Computed values

When an O atom (bonded to 3 In and 1 Ga; 2.85 Å from the defect) at an O vacancy holding two H (charge 0; as two H on metals; the missing O was bonded to 2 Ga and 1 Zn; nearest metals Ga at 1.9 Å, Zn at 2.1 Å, Ga at 2.2 Å, In at 3.4 Å and Ga at 3.7 Å) in amorphous InGaZnO4 of low density (5.24 g/cm³) is calculated with LAK on r²SCAN geometries (remark: such values missed their lab check; a learned potential made the glass; the sign means little, as η is near 1), the quadrupole coupling C_Q of ¹⁷O is -1.93 MHz.